DFT results

At the GGA-PBEsol level, a neutral tellurium monovacancy (next to 2 Nb and 1 Re) in NbReS2Te2 in Imm2 (36-atom cell) shows a density of electronic states g(E) within roughly 0.4 eV on either side of the Fermi level of 0.545 states/eV per atom.
At the HSE level, substitutional lanthanum on the strontium site (site 2 of 2) in BaSr2Cu in R3m (1 in 14) shows a density of electronic states g(E) within roughly 0.4 eV on either side of the Fermi level of 0.921 states/eV per atom.
According to r²SCAN, substitutional vanadium on the iridium site in rutile IrO2 (1 in 8) has a density of electronic states g(E) within roughly 0.4 eV on either side of the Fermi level of 0.427 states/eV per atom, a spin polarisation of the electronic states near the Fermi level of 6.65 % and a maximum local spin moment of 1.018 Bohr magnetons.
At the BEEF-vdW level, Ca2CuO3 in Immm shows a density of electronic states g(E) within roughly 0.4 eV on either side of the Fermi level of 0.133 states/eV per atom.
At the TM level, Fe6PtPdNi4 in P4mm shows a density of electronic states g(E) within roughly 0.4 eV on either side of the Fermi level of 0.697 states/eV per atom, a spin polarisation of the electronic states near the Fermi level of -49.38 % and a maximum local spin moment of 2.791 Bohr magnetons.
At the optPBE-vdW level, substitutional magnesium on the copper site in T′-phase La2CuO4 (1 in 5) shows a density of electronic states g(E) within roughly 0.4 eV on either side of the Fermi level of 0.096 states/eV per atom.
According to r²SCAN+SOC, a neutral calcium monovacancy in CaMg2Au2 in P4/mmm (30-atom cell) has a density of electronic states g(E) within roughly 0.4 eV on either side of the Fermi level of 0.405 states/eV per atom.
At the r²SCAN+SOC level, substitutional magnesium on the molybdenum site in MoP in P3m1 (1 in 18) shows a density of electronic states g(E) within roughly 0.4 eV on either side of the Fermi level of 0.377 states/eV per atom.